Relaxed structures from a DFT study of randomly placed Y vacancies in Al3Y (P63/mmc); 6.2 per 100 lattice sites, or 25% of the Y sites

They can include metastable forms, forms that only their symmetry keeps from distorting, and reference structures, such as a clean host or a free molecule. Many lattices were held, and may come from another functional. Learned potentials proposed many of the starting structures, and made any amorphous part.

A periodic cell (144 Al and 36 Y atoms), relaxed in PBEsol with the lattice free:
180
Lattice="6.0447 10.4134 9.2853 6.0132 -10.4132 9.3081 12.0476 0.0272 -9.2896" pbc="T T T"
Al 10.48 -0.908 -5.874
Al 13.316 -0.847 -5.812
Al 11.938 1.531 -5.846
Al 15.221 3.711 -3.577
Al 13.687 -4.401 -3.454
Y 9.026 -1.866 -3.451
Y 15.069 -1.674 -3.477
Al 12.003 -1.599 -3.489
Al 7.389 0.615 -3.475
Al 10.628 0.772 -3.487
Al 13.33 0.789 -3.532
Y 12.085 3.511 -3.539
Y 15.023 1.814 -1.265
Al 16.565 4.391 -1.269
Al 15.05 -3.593 -1.165
Al 13.368 -0.683 -1.195
Al 16.714 -0.617 -1.158
Al 6.004 1.392 -1.161
Y 8.961 1.795 -1.19
Al 13.692 -5.945 -1.149
Al 16.421 -5.936 -1.12
Al 8.74 -3.702 -1.107
Y 11.915 -3.474 -1.126
Al 4.675 -1.012 -1.112
Al 7.392 -1 -1.115
Al 10.653 -0.688 -1.143
Al 12.017 1.791 -1.105
Al 10.546 4.416 -1.053
Al 13.592 4.427 -1.112
Al 15.065 6.963 -1.087
Y 18.151 -6.929 1.121
Al 13.749 -4.357 1.142
Al 6.033 -1.805 1.123
Y 15.013 -1.652 1.072
Al 12.083 -1.361 1.141
Y 6.052 3.377 1.081
Al 13.585 5.984 1.148
Al 10.346 6.133 1.143
Al 16.489 -9.703 1.18
Y 12.069 -6.907 1.224
Al 15.11 -6.737 1.183
Al 7.44 -4.483 1.17
Al 10.26 -4.503 1.16
Al 16.599 -4.269 1.222
Y 2.949 -1.79 1.188
Y 9.116 -1.72 1.236
Al 18.01 -1.683 1.249
Al 1.243 0.684 1.154
Al 4.637 0.704 1.157
Al 7.37 0.706 1.154
Al 10.726 1.066 1.165
Al 13.483 1.088 1.2
Al 14.962 3.542 1.17
Y 18.14 3.55 1.197
Al 9.108 3.69 1.171
Al 16.335 6.028 1.16
Al 17.887 8.755 1.191
Al 16.474 0.974 1.256
Al 16.547 -5.877 3.449
Al 15.189 -3.524 3.442
Y 12.063 -3.329 3.389
Y 2.917 1.746 3.405
Y 9.014 1.756 3.435
Al 10.606 4.307 3.448
Al 13.492 4.277 3.437
Al 14.976 6.846 3.368
Al 8.892 6.897 3.421
Al 13.552 9.457 3.356
Al 12.023 -8.967 3.478
Al 7.6 -6.062 3.47
Al 10.425 -5.967 3.54
Al 13.75 -5.868 3.505
Al 19.721 -5.815 3.464
Al 3.08 -3.668 3.507
Al 9.048 -3.625 3.538
Al 4.647 -0.752 3.477
Al 19.307 -0.84 3.451
Al 7.386 -0.712 3.501
Al 16.583 -0.723 3.456
Al 10.807 -0.581 3.507
Al 13.578 -0.49 3.474
Al 17.907 1.634 3.496
Al 5.994 1.764 3.542
Al 12.142 1.895 3.506
Al 16.261 4.194 3.476
Al 7.473 4.402 3.532
Al 19.877 4.38 3.5
Al 4.613 4.468 3.504
Y 18.055 6.797 3.495
Y 11.986 6.928 3.508
Y 14.972 -8.619 3.553
Y 6.068 -3.423 3.649
Al 18.004 -1.742 5.636
Al 16.548 -4.281 5.681
Al 19.657 -4.266 5.676
Al 7.556 5.926 5.746
Al 4.587 6.056 5.723
Y 12.131 -7.036 5.819
Al 15.098 -6.624 5.838
Al 4.357 -4.454 5.835
Y 15.061 -1.709 5.767
Y 9.11 -1.565 5.804
Y 21.031 -1.627 5.778
Al 6.043 -1.379 5.817
Al 19.272 0.78 5.803
Al 4.659 0.987 5.754
Al 7.365 1.042 5.802
Al 16.387 0.957 5.815
Al 10.846 1.061 5.84
Al 14.86 3.386 5.808
Al 9.104 3.55 5.807
Y 18.086 3.513 5.808
Al 21.142 3.635 5.805
Al 16.237 5.835 5.822
Al 10.691 -9.768 5.884
Y 6.122 -6.954 5.935
Al 9.157 -6.69 5.89
Al 7.834 -4.347 5.871
Al 10.639 -4.269 5.894
Al 13.571 -4.252 5.893
Al 12.14 -1.601 5.886
Al 13.582 0.976 5.861
Al 13.41 5.833 5.891
Al 10.534 5.897 5.852
Y 9.046 8.604 5.871
Al 12.054 8.575 5.935
Y 6.06 -3.377 8.048
Al 6.026 1.808 8.035
Al 7.643 4.268 8.014
Al 10.589 -5.839 8.145
Y 18.052 -3.442 8.059
Al 7.357 -0.676 8.129
Y 21.001 1.752 8.086
Al 10.723 4.259 8.095
Al 9.293 6.701 8.146
Al 7.31 9.552 8.14
Al 5.921 -8.943 8.175
Y 8.994 -8.684 8.177
Al 7.821 -5.839 8.192
Al 13.633 -5.821 8.176
Al 9.264 -3.475 8.162
Al 14.933 -3.388 8.24
Al 19.474 -0.857 8.239
Al 22.56 -0.897 8.221
Al 10.882 -0.843 8.169
Al 16.511 -0.764 8.194
Al 13.648 -0.739 8.21
Y 9.092 1.646 8.197
Al 17.861 1.63 8.165
Al 12.246 1.798 8.2
Al 13.503 4.247 8.194
Al 16.287 4.18 8.16
Y 6.129 6.852 8.215
Al 12.268 -1.773 10.431
Y 9.061 -1.559 10.435
Al 17.956 -1.625 10.444
Al 16.507 0.803 10.417
Al 14.925 3.424 10.449
Al 9.329 3.539 10.448
Al 10.687 5.943 10.423
Al 9.117 -6.637 10.478
Al 13.524 -4.273 10.487
Al 10.708 -4.203 10.463
Al 19.464 0.722 10.452
Al 7.267 0.801 10.469
Al 13.655 0.797 10.476
Al 10.889 0.924 10.464
Al 7.886 5.874 10.46
Al 7.569 -4.193 10.557
Al 9.182 -3.532 12.736
Al 10.85 -0.911 12.732
Al 13.576 -0.943 12.723
Al 16.53 -0.923 12.686
Al 12.16 1.681 12.74
Al 10.647 4.308 12.724
Y 9.053 1.628 12.789
Y 15.144 1.743 12.953
Al 12.051 -1.811 15.021
Al 10.721 0.73 15.104
Al 13.412 0.674 15.131

A periodic cell (144 Al and 36 Y atoms), relaxed in PBEsol with the lattice free:
180
Lattice="-9.0172 5.1671 9.3419 -5.974 10.3351 -9.3026 -12.0736 -10.4234 -4.6693" pbc="T T T"
Al -16.701 0.868 -12.789
Al -16.799 -0.814 -10.498
Al -18.118 1.672 -10.537
Al -13.644 4.318 -10.498
Y -14.937 1.568 -10.407
Y -15.06 -1.829 -8.2
Al -11.877 -1.771 -8.197
Al -13.217 0.641 -8.155
Al -10.457 0.56 -8.226
Al -19.583 0.825 -8.188
Al -21.043 3.339 -8.197
Y -11.882 3.359 -8.246
Al -8.738 3.571 -8.225
Al -16.332 5.881 -8.163
Al -13.596 5.885 -8.18
Al -10.271 5.917 -8.171
Al -7.466 6.026 -8.175
Y -9.089 8.674 -8.158
Al -6.056 8.654 -8.165
Al -13.772 -4.582 -8.137
Al -18.139 -1.564 -8.113
Al -16.76 0.716 -8.136
Y -17.965 3.397 -8.104
Al -14.95 3.556 -8.148
Al -10.465 -0.925 -5.959
Y -14.962 1.599 -5.904
Y -8.93 1.69 -5.907
Al -7.545 4.32 -5.943
Y -11.988 6.957 -5.912
Al -15.129 -3.715 -5.776
Y -12.123 -3.516 -5.774
Al -16.652 -0.867 -5.778
Al -19.394 -0.791 -5.779
Al -13.324 -0.843 -5.835
Al -11.905 1.637 -5.781
Al -22.308 4.292 -5.758
Al -14.943 6.523 -5.808
Al -20.949 6.668 -5.794
Al -9.054 6.715 -5.805
Y -17.931 6.89 -5.843
Al -13.257 9.691 -5.775
Al -7.531 9.738 -5.811
Al -10.503 9.752 -5.805
Al -13.626 -6.178 -5.745
Y -21.213 1.547 -5.714
Al -18.046 1.652 -5.703
Al -25.765 4.224 -5.699
Al -19.507 4.203 -5.701
Al -16.453 4.181 -5.664
Al -13.418 4.21 -5.735
Al -10.464 4.278 -5.744
Y -6.106 6.937 -5.664
Al -4.591 0.907 -3.682
Al -3.082 3.422 -3.621
Y -15.005 8.541 -3.628
Al -9.125 -6.897 -3.491
Al -16.594 -4.599 -3.462
Al -13.654 -4.648 -3.458
Al -10.498 -4.527 -3.478
Al -7.72 -4.47 -3.491
Y -8.978 -1.769 -3.528
Al -18.021 -1.626 -3.487
Al -11.927 -1.477 -3.488
Al -6.053 -1.477 -3.532
Al -22.978 0.481 -3.469
Al -19.393 0.824 -3.462
Al -16.684 0.866 -3.478
Al -10.514 0.923 -3.456
Al -13.256 0.971 -3.473
Al -14.884 3.472 -3.462
Y -6.105 3.466 -3.504
Al -19.473 5.773 -3.477
Al -22.306 5.854 -3.471
Al -17.929 8.798 -3.476
Al -10.588 11.182 -3.513
Al -15.122 -6.994 -3.449
Y -14.949 -1.776 -3.43
Al -7.519 0.892 -3.394
Y -24.037 3.338 -3.403
Al -9.212 3.394 -3.405
Al -20.88 3.45 -3.441
Al -16.346 5.775 -3.446
Al -7.882 5.821 -3.431
Al -13.455 5.877 -3.424
Al -10.673 5.851 -3.395
Al -4.403 5.857 -3.442
Y -20.948 8.565 -3.439
Al -12.045 8.563 -3.37
Y -9.038 8.58 -3.402
Al -16.51 11.184 -3.318
Al -13.546 11.158 -3.294
Al -10.52 -6.103 -1.251
Al -16.538 -6.259 -1.203
Al -13.636 -6.279 -1.238
Al -15.091 -3.806 -1.189
Al -9.047 -3.635 -1.157
Y -6 -3.394 -1.169
Al -19.401 -0.791 -1.177
Al -16.684 -0.791 -1.17
Al -13.263 -0.675 -1.158
Al -4.817 -0.624 -1.165
Y -21.234 1.489 -1.205
Al -18.056 1.739 -1.153
Y -3.063 1.687 -1.236
Al -11.873 1.836 -1.164
Al -19.414 4.138 -1.16
Al -16.537 4.18 -1.157
Al -13.357 4.254 -1.188
Al -20.886 6.577 -1.173
Y -17.915 6.875 -1.194
Y -6.122 6.869 -1.198
Al -19.225 9.57 -1.154
Y -18.135 -3.504 -1.09
Y -12.067 -3.42 -1.139
Al -10.447 -0.622 -1.136
Al -7.581 -0.606 -1.106
Al -24.226 1.333 -1.142
Y -15.004 1.635 -1.147
Al -6.176 1.788 -1.06
Al -22.284 4.239 -1.132
Al -10.562 4.221 -1.092
Al -9.269 6.651 -1.084
Al -14.792 6.835 -1.121
Al -10.81 9.317 -1.092
Al -13.543 9.399 -1.089
Al -16.331 9.563 -1.075
Al -12.256 11.845 -1.056
Al -17.817 11.958 -1.083
Al -7.722 4.135 -1.049
Al -4.551 4.259 -1.037
Y -21.082 -1.837 1.131
Y -14.997 -1.767 1.109
Al -10.537 0.987 1.125
Al -14.909 3.532 1.128
Al -13.426 5.898 1.101
Al -16.247 5.968 1.093
Al -13.744 11.063 1.141
Al -19.852 -4.539 1.191
Al -16.393 -4.53 1.157
Al -13.687 -4.532 1.18
Al -18.062 -1.546 1.186
Al -11.963 -1.46 1.16
Al -6.058 -1.382 1.152
Al -19.465 0.831 1.166
Al -16.741 0.88 1.156
Al -13.307 0.984 1.167
Al -1.51 1.007 1.244
Al -7.524 1.084 1.153
Al -4.616 1.092 1.24
Al -9.129 3.454 1.197
Al -7.604 5.8 1.179
Al -10.668 5.92 1.192
Al -12.253 8.358 1.156
Y -8.971 8.606 1.164
Y -8.994 -1.76 1.298
Al -16.478 4.284 3.322
Al -14.867 6.904 3.323
Y -18.046 -3.563 3.441
Al -18.098 1.65 3.405
Al -12.028 1.778 3.433
Al -7.592 4.281 3.448
Al -13.477 4.397 3.398
Al -9.19 6.697 3.435
Al -10.808 9.244 3.447
Al -13.554 9.387 3.402
Al -16.701 -0.837 3.496
Al -13.406 -0.756 3.475
Al -10.701 -0.669 3.5
Al -5.975 1.79 3.474
Al -10.579 4.337 3.461
Al -21.126 -3.554 3.62
Al -19.586 -0.925 3.593
Y -15.059 1.694 3.56
Y -9.034 1.717 3.617
Al -10.564 5.99 5.724
Al -13.335 0.798 5.843
Y -12.121 3.486 5.93
Al -9.098 3.423 6.027
Y -6.057 3.463 5.957
Al -10.397 4.355 8.239

A periodic cell (144 Al and 36 Y atoms), relaxed in PBEsol with the lattice free:
180
Lattice="0.0017 -0.0052 -13.8612 -12.08 -10.459 -0.0025 -12.0736 10.4516 0.0065" pbc="T T T"
Al -9.026 -6.877 -12.842
Al -13.696 -4.405 -12.806
Al -10.505 -4.271 -12.826
Al -7.523 -4.274 -12.804
Y -15.219 -1.806 -12.797
Al -12.145 -1.778 -12.823
Al -5.965 -1.693 -12.779
Al -19.636 0.914 -12.771
Al -22.58 0.966 -12.774
Y -12.042 3.374 -12.759
Al -16.57 6.066 -12.835
Al -15.183 -7.032 -12.67
Y -12.036 -6.869 -12.682
Al -16.585 -4.629 -12.68
Y -2.889 -1.801 -12.702
Al -18.179 -1.501 -12.689
Al -10.893 0.654 -12.744
Al -7.258 0.867 -12.682
Al -4.493 0.91 -12.661
Y -18.108 3.516 -12.656
Al -8.952 3.539 -12.699
Al -13.753 5.854 -12.726
Al -10.352 5.883 -12.718
Al -7.614 5.857 -12.702
Al -12.002 9.05 -12.694
Y -9.046 -1.635 -12.643
Al -13.635 0.765 -12.622
Al -16.672 0.861 -12.629
Al -1.457 0.959 -12.646
Al -15.09 3.399 -12.639
Y -21.129 -1.803 -12.539
Y -12.048 7.034 -10.479
Al -12.202 -8.715 -10.388
Al -16.65 -6.24 -10.434
Al -13.854 -6.128 -10.41
Al -10.354 -5.836 -10.413
Al -7.67 -5.846 -10.394
Y -18.226 -3.498 -10.413
Y -12.162 -3.519 -10.414
Y -5.866 -3.503 -10.368
Al -19.366 -0.698 -10.379
Al -4.533 -0.696 -10.405
Al -22.848 -0.619 -10.403
Al -1.474 -0.627 -10.389
Y -9.115 1.634 -10.445
Al -5.953 1.72 -10.417
Al -16.342 4.186 -10.356
Al -7.574 4.229 -10.447
Al -14.981 6.616 -10.402
Al -9.097 6.613 -10.384
Al -15.208 -3.549 -10.332
Al -9.018 -3.389 -10.296
Al -10.706 -0.878 -10.261
Al -7.427 -0.861 -10.303
Al -16.557 -0.828 -10.321
Al -13.725 -0.813 -10.312
Al -17.888 1.636 -10.34
Al -12.255 1.671 -10.288
Y -21.074 1.877 -10.302
Al -13.576 4.177 -10.332
Al -10.634 4.253 -10.306
Al -15.167 -6.945 -8.162
Y -21.146 -1.745 -8.214
Al -4.555 0.844 -8.153
Al -1.539 0.956 -8.162
Y -12.044 -6.796 -8.059
Al -9.04 -6.551 -8.1
Al -16.564 -4.41 -8.112
Al -13.88 -4.331 -8.105
Al -7.658 -4.177 -8.078
Al -10.367 -4.124 -8.078
Y -2.959 -1.86 -8.071
Al -17.986 -1.656 -8.104
Al -12.206 -1.591 -8.091
Al -6.032 -1.604 -8.078
Al -16.498 0.75 -8.122
Al -7.486 0.652 -8.081
Al -19.373 0.773 -8.09
Al -13.603 0.83 -8.071
Al -10.788 0.824 -8.051
Al -22.833 0.893 -8.104
Al -14.907 3.345 -8.109
Al -9.282 3.541 -8.092
Al -16.25 5.838 -8.105
Al -13.486 5.785 -8.101
Al -10.564 5.912 -8.078
Al -7.824 5.925 -8.09
Al -12.077 8.984 -8.125
Y -18.124 3.528 -8.008
Y -6.168 3.441 -7.926
Y -5.826 -3.579 -5.85
Al -13.651 -0.906 -5.869
Y -21.094 1.926 -5.9
Al -12.03 -8.823 -5.817
Al -16.476 -5.976 -5.785
Al -13.808 -5.925 -5.78
Al -10.364 -5.801 -5.758
Al -7.702 -5.823 -5.751
Y -18.249 -3.566 -5.78
Al -15.197 -3.474 -5.847
Y -12.146 -3.474 -5.805
Al -7.571 -1.002 -5.78
Al -16.725 -0.926 -5.85
Al -10.524 -0.92 -5.797
Al -4.648 -0.869 -5.77
Al -1.266 -0.725 -5.817
Al -6.099 1.392 -5.77
Al -18.126 1.489 -5.79
Y -9.039 1.718 -5.754
Al -16.284 4.354 -5.767
Y -12.072 7.065 -5.822
Al -9.014 -3.352 -5.735
Al -19.659 -0.851 -5.73
Al -22.602 -0.763 -5.732
Y -3.041 1.74 -5.655
Al -12.088 1.781 -5.729
Al -13.485 4.248 -5.747
Al -10.732 4.304 -5.742
Al -7.922 4.461 -5.733
Al -14.938 6.679 -5.739
Al -9.144 7.027 -5.656
Y -15.161 1.635 -5.605
Y -12.063 -6.887 -3.555
Y -6.101 3.402 -3.55
Y -18.076 3.492 -3.567
Al -16.511 -4.446 -3.455
Y -2.828 -1.728 -3.498
Al -13.357 0.741 -3.47
Al -10.633 0.664 -3.463
Al -1.138 0.792 -3.477
Al -15.084 -6.726 -3.429
Al -13.639 -4.302 -3.374
Al -7.52 -4.198 -3.386
Al -10.489 -4.132 -3.373
Al -6.02 -1.828 -3.41
Al -18.444 -1.655 -3.448
Y -15.246 -1.704 -3.402
Al -12.054 -1.743 -3.426
Al -7.512 0.532 -3.446
Al -4.753 0.641 -3.419
Al -16.996 0.71 -3.446
Al -19.758 0.839 -3.411
Al -22.517 0.89 -3.419
Al -14.977 3.623 -3.438
Al -9.232 3.612 -3.436
Al -13.537 5.923 -3.436
Al -10.526 6.05 -3.448
Al -16.492 6.08 -3.365
Al -7.79 6.062 -3.409
Al -11.746 8.858 -3.437
Al -9.034 -6.881 -3.34
Al -10.591 -1.036 -1.267
Al -12.07 1.673 -1.312
Y -2.922 1.687 -1.294
Al -13.576 4.298 -1.256
Al -10.593 4.327 -1.27
Al -11.825 -8.752 -1.172
Al -13.665 -5.968 -1.168
Al -10.441 -5.879 -1.201
Al -7.588 -5.908 -1.196
Al -15.118 -3.702 -1.173
Al -8.983 -3.434 -1.217
Al -7.427 -1.005 -1.21
Al -4.624 -0.979 -1.162
Al -13.403 -0.932 -1.185
Al -22.523 -0.758 -1.179
Al -19.767 -0.782 -1.186
Al -1.176 -0.72 -1.162
Y -15.183 1.643 -1.238
Al -18.378 1.677 -1.171
Al -16.488 4.454 -1.171
Al -15.093 6.808 -1.18
Al -9.083 6.988 -1.223
Al -16.601 -6.165 -1.084
Y -18.151 -3.493 -1.117
Al -16.988 -0.749 -1.149
Al -6.001 1.648 -1.079
Y -9.052 1.66 -1.107
Al -7.541 4.279 -1.072
Y -12.067 6.998 -1.018
